{"formula": "ScGe2NbO8", "sg": "I-4", "case": "+2% uniaxial strain along [001], other dimensions held", "xc": "PBE", "remark": "doubtful", "directionally averaged hole effective mass (harmonic mean) [m0]": 1.552}
{"formula": "GaAl2N2As", "sg": "Imm2", "xc": "MACE-MPA-0 (machine-learned potential)", "minimum optical phonon frequency ω_min at the Γ point (imaginary modes negative) [cm-1]": 125.7}